Calculated properties

Calculations on the (110) surface of Ti2W (I4/mmm) (9.0 Å film) with optB88-vdW yield a density of states within about 0.2 eV of the Fermi level of 1.556 states/eV per atom.

With PET-MAD-S 1.6 (machine-learned potential), we obtain for Ru3WTi4 (P4/mmm) a formation energy of -0.6 eV per atom.